[HISS] SrEu4Mg in P4/mmm, on the lattice of SrCa4Mg: magnetization M = 5.03 μ_B/atom
[HSE] monoclinic Ni2AgCu5 in C2/m, no. 12, +1% (010) biaxial strain: magnetization M = 0.19 μ_B/atom
[HSE] Tl2MnF5 in P4/mmm: magnetization M = 0.50 μ_B/atom
[r²SCAN] rhombohedral LiOsP2O6 in R3m, no. 160: magnetization M = 0.30 μ_B/atom
[r²SCAN] tetragonal Fe3N2 in I4/mmm, no. 139, in the ferromagnetic phase: magnetization M = 1.80 μ_B/atom
[GGA-PBEsol] Sc2MnCuSi4 in Amm2: magnetization M = 0.19 μ_B/atom
[GGA-PBEsol] trigonal Cr3NbHf2N6 in P3m1, no. 156, at 7.5 GPa: magnetization M = 0.58 μ_B/atom
[HISS] hexagonal CrMoPt6 in P-6m2, no. 187: magnetization M = 0.75 μ_B/atom
[MS-PBEl] trigonal Fe3PtNi2 in P3m1, no. 156: magnetization M = 1.66 μ_B/atom
[GGA-PBEsol] Ruddlesden–Popper Sr3V2O7 in I4/mmm, at 1.5 GPa: magnetization M = 0.01 μ_B/atom
[r²SCAN] monoclinic Ca2MnS3 in C2/m, no. 12: magnetization M = 0.00 μ_B/atom
[optB88-vdW] tetragonal K2BaIrO4 in I-4m2, no. 119, +2% biaxial (001) strain at constant perpendicular cell length: magnetization M = 0.00 μ_B/atom
[GGA-PBEsol] tetragonal RuFe2ZnC in P4/mmm, no. 123, at 15 GPa: magnetization M = 0.68 μ_B/atom
[r²SCAN] hexagonal NbCo2 in P63/mmc, no. 194, -1.5% [0001] uniaxial strain: magnetization M = 0.86 μ_B/atom
[r²SCAN] Ti5Co4Al in P4/mmm: magnetization M = 0.47 μ_B/atom
[r²SCAN] tetragonal V5Te4 in I4/m, no. 87, at 3 GPa (remark: doubtful): magnetization M = 0.93 μ_B/atom
[GAM] CuB2SiO6 in R-3: magnetization M = 0.10 μ_B/atom
[r²SCAN] CaCoF5 in C2/m, -1% biaxial strain in the (001) plane: magnetization M = 0.00 μ_B/atom
[GGA-PBEsol] triclinic Cr2VNb2N5 in P1, no. 1 (remark: doubtful): magnetization M = 0.37 μ_B/atom
[B1WC] orthorhombic Sr2CuF6 in Cmce, no. 64, +1% [100] uniaxial strain: magnetization M = 0.11 μ_B/atom
[GGA-PBEsol] orthorhombic Mn2CoPt2Cu3 in Amm2, no. 38: magnetization M = 1.10 μ_B/atom
[GGA-PBEsol] Fe3Al5 in Cmmm: magnetization M = 0.12 μ_B/atom
[AM05] rhombohedral SbFeO3 in R3c, no. 161 (remark: not the ground state): magnetization M = 0.98 μ_B/atom
[GGA-PBEsol] tetragonal FePd2Ni5 in I4/mmm, no. 139, at 6 GPa: magnetization M = 0.79 μ_B/atom